First-principles data

B interstitial at the Σ5 (310)[001] symmetric tilt GB of CsCl-structured RuAl, 1.18 solute atoms/nm² / RPBE (remark: not checked against measurements) / segregation energy from the same sort of site in bulk RuAl (negative if bound) (most stable site): -1.27 eV